Q: What does PBEsol on rescaled r2SCAN geometries give for brittle cleavage along a (111) sheet of Ru solutes occupying Cu lattice sites in Cu (copper) (Fm3̄m) (1 Ru per 2 primitive in-plane unit cells (planar density 9.04 × 10¹⁴ cm⁻²), electrically neutral cell, fracture plane between layers initially 2.06 Å apart) (remark: not checked against measurements)?
A: The relaxed work of separation (both faces together) is 3.67 J/m².

Q: What does DFT-r2SCAN give for brittle cleavage along a (0001) sheet of Ta solutes occupying Ru lattice sites in Ru (ruthenium metal) (P6₃/mmc) (1 Ta per 2 primitive in-plane unit cells (planar density 7.9 × 10¹⁴ cm⁻²), electrically neutral cell, fracture plane between layers initially 2.13 Å apart) (remark: not checked against measurements)?
A: The relaxed work of separation (both faces together) is 5.61 J/m².

Task: estimate the PBEsol on rescaled r2SCAN geometries result for decohesion between adjacent (100) planes in V (vanadium) (Im3̄m) (split where the atomic layer spacing is 1.49 Å) (remark: not checked against measurements; may be of another magnetic state).
Answer: relaxed work of separation (both faces together, in the 1×1 cell) 5.41 J/m², rigid work of separation (both faces together, unrelaxed) 5.83 J/m² and peak traction (in rigid separation, estimated at r2SCAN's peak opening) 32.5 GPa

Q: What does DFT-r2SCAN give for decohesion between adjacent (210) planes in NaCl (table salt) (Fm3̄m) (stepped cleavage surface, 5.60 Å × 12.52 Å surface cell) (remark: not checked against measurements)?
A: The relaxed work of separation (both faces together, for the lowest structure found in r2SCAN) is 0.591 J/m².

Q: What does DFT-r2SCAN give for cleavage on the (101) plane of HfO2 (P21/c) (baddeleyite structure, axes a < b < c, β = 100°, cut between atomic planes 1.10 Å apart, with O outermost on both sides) (remark: not checked against measurements)?
A: The relaxed work of separation (both faces together, in the 1×1 cell) is 3.73 J/m², the rigid work of separation (both faces together, unrelaxed) is 5.52 J/m², the peak traction (in rigid separation) is 38.4 GPa, the opening at the peak traction is 0.51 Å and the rigid work of separation per broken bond is 1.42 eV.

Q: What does RPBE on rescaled r2SCAN geometries give for decohesion between adjacent (0001) planes in MoP (molybdenum phosphide) (P6̄m2) (WC-type structure, cut between atomic planes 1.59 Å apart, with P outermost on one side and Mo on the other, reconstructed in a cell of 6.47 × 6.47 Å at 60°) (remark: not checked against measurements)?
A: The relaxed work of separation (both faces together, for the lowest structure found in r2SCAN) is 4.12 J/m².

Q: What does r2SCAN+rVV10 on r2SCAN geometries give for decohesion between adjacent (111) planes in RuTi (Pm3̄m) (complementary Ti- and Ru-terminated surfaces, initial interplanar distance 0.89 Å at the cleavage plane) (remark: not checked against measurements; r2SCAN probably overstates the clean faces' magnetism)?
A: The relaxed work of separation (both faces together, in the 1×1 cell) is 6.83 J/m², the rigid work of separation (both faces together, unrelaxed) is 7.29 J/m² and the peak traction (in rigid separation, estimated at r2SCAN's peak opening) is 40.4 GPa.

Task: estimate the RPBE on rescaled r2SCAN geometries result for brittle cleavage along a (111) sheet of Zn solutes occupying Ir lattice sites in Ir (iridium) (Fm3̄m) (1 Zn per 4 primitive in-plane unit cells (planar density 3.91 × 10¹⁴ cm⁻²), electrically neutral cell, fracture plane between layers initially 2.22 Å apart) (remark: not checked against measurements).
Answer: relaxed work of separation (both faces together) 3.95 J/m²